Computed values

At the DFT (PBEsol) level, cadmium incorporated on the yttrium sublattice (CdY) in Y<sub>2</sub>C<sub>3</sub>N<sub>6</sub> (space group C2/m) (1 in every 8 substituted) shows a total magnetization of the cell of 1 Bohr magnetons and a highest spin magnetic moment among all atomic sites of 0.087 Bohr magnetons.